HSE12s gives Ga2PdRu (space group Fm-3m, #225) a DOS within ~0.4 eV of E_F of 0.337 states/eV per atom.

rVV10 gives FeCa2O3Br (space group P4/nmm, #129) (remark: not the ground state) a bulk modulus B_0 of 51 GPa.

r²SCAN gives a substitutional Sn impurity at the Ge site (Sn_Ge) (10-fold site) in LaGe5 (space group Immm, #71) (site fraction 1/20) a unit-cell parameter a of 4.009 angstrom, a b lattice parameter of 6.356 angstrom, a c-axis length of 10.14 angstrom, a ⟨d_NN⟩ (dopant site, 10-fold coordination) of 3.053 angstrom and a ΔV/V (per-atom volumes) of 1.679 %.

PET-OMat-S+D3(BJ) (machine-learned potential) predicts that a substitutional Sb impurity at the Se site (Sb_Se) in Al2HgSeTe3 (space group P1, #1) (site fraction 1/5) has an energy of substitution of 1.90 eV.

r²SCAN gives a substitutional Pb impurity at the Sb site (Pb_Sb) in Rh7Yb4Sb6 (space group Im-3m, #229) (site fraction 1/24) a unit-cell parameter a of 8.725 angstrom, a ⟨d_NN⟩ (dopant site, 5-fold coordination) of 2.793 angstrom and a ΔV/V (per-atom volumes) of 0.212 %.

SevenNet-l3i5 (machine-learned potential) predicts that N substituting for Se in Zr3Zn4Se (space group I4/mcm) (1 in 4) has an energy of substitution of 0.16 eV.

r²SCAN gives the neutral I vacancy (V_I) (site 1 of 3) in CuI3 (space group P-1, #2) (supercell of 32 atoms) a mean outward NN displacement Δr around the defect of 0.430 angstrom and a largest host-atom relaxation distance of 0.569 angstrom.

SevenNet-0 (machine-learned potential) gives a substitutional Te impurity at the S site (Te_S) (next to 2 Hf) in HfSr2S4 (space group Pbam, #55) (site fraction 1/16) an energy of substitution of 1.02 eV.

GGA-PBEsol predicts that a (010) film of HgMgS2 (~9 Å thick, indexed on the ordered crystal's axes) has an ionization potential of 5.77 eV.

SCAN+rVV10 predicts that a neutral As vacancy (site 2 of 2) in Ga4NAs3 (space group Amm2) (32-atom cell) has a DOS within ~0.4 eV of E_F of 0.096 states/eV per atom.

HSE predicts that the neutral C vacancy (V_C) (site 1 of 2) in CoTa6C3S6 (space group C2/m, #12) (32-atom simulation cell, with respect to the elemental phases) (remark: doubtful: it includes the strain energy of another functional's geometry) has an energy of formation of 2.51 eV.

HSE predicts that a neutral Al-on-Sb antisite (Al_Sb) in AlIn3P3Sb (space group Pm, #6) (supercell of 32 atoms) (remark: doubtful: the k-points may have missed a band edge, or a crossing of bands) has a calculated largest energy gap near the Fermi level of 0.532 eV and a calculated HOMO-LUMO energy gap ΔE_HL of 0.532 eV.

HSE12 predicts that alpha-cristobalite BeF2 (space group P41212) has a calculated minimum direct energy gap of 10.98 eV.

rVV10 gives a sheet of SnSe (space group P21/m) (2 layers) (remark: doubtful: the cells may differ in a second way, such as a distortion that only some of them made, so their differences needn't come from the stated change) a directionally averaged hole effective mass (harmonic mean) of 0.203 mₑ.

r²SCAN gives a substitutional As impurity at the S site (As_S) (site 1 of 3) in AlCrLa3S7 (space group P63, #173) (site fraction 1/14) a total magnetic moment per cell of 7 μB and a maximum atom-resolved spin moment of 3.265 μB.

r²SCAN+rVV10 predicts that a substitutional Pb impurity at the Bi site (Pb_Bi) (site 2 of 2) in SiBi4Te7 (space group P-3m1, #164) (6.25% Pb doping) has a unit-cell parameter a of 4.327 angstrom, a c-axis length of 24.30 angstrom, a ⟨d_NN⟩ (dopant site, 6-fold coordination) of 3.186 angstrom and a ΔV/V (per-atom volumes) of -0.812 %.

GGA-PBEsol gives a substitutional Hf impurity at the Sc site (Hf_Sc) (site 1 of 3) in Sc5SiS5 (space group C2/m, #12) (site fraction 1/20) a DOS within ~0.4 eV of E_F of 0.232 states/eV per atom.

r²SCAN gives the (11-20) TiZrAs2 surface (space group R3m, #160) (7.3 Å thick) a WF of 4.16 eV.

MACE-MPA-0 (machine-learned potential) gives the neutral W vacancy (V_W) in Cr2WNb (space group P4/mmm, #123) (32-atom simulation cell, with respect to the elemental phases) an energy of formation of 3.48 eV.

GGA-PBEsol predicts that a substitutional Ta impurity at the Mo site (Ta_Mo) in CrMoW3N5 (space group P3m1, #156) (site fraction 1/4) has a unit-cell parameter a of 2.826 angstrom, a c-axis length of 13.99 angstrom, a ⟨d_NN⟩ (dopant site, 6-fold coordination) of 2.167 angstrom and a ΔV/V (per-atom volumes) of 0.389 %.

HSE gives a (001) film of InAgSr3 (thickness ≈ 11 Å, indexed as {110} in the underlying tetragonal cell) a calculated band gap of 0.00 eV.

r²SCAN gives a substitutional Ag impurity at the Cu site (Ag_Cu) in CuPt6W (space group P4/mmm, #123) (site fraction 1/4) a DOS within ~0.4 eV of E_F of 0.666 states/eV per atom.

GGA-PBEsol gives InZnBa2 (space group Fm-3m, #225) a heat of formation of -0.28 eV atom⁻¹.

MACE-MPA-0 (machine-learned potential) predicts that the neutral Se vacancy (Vac_Se) (next to 1 Hf and 2 V) in VHfS2Se2 (space group Cm, #8) (36-atom simulation cell, with respect to the elemental phases) (remark: doubtful: it includes the strain energy of another functional's geometry) has an energy of formation of 0.81 eV.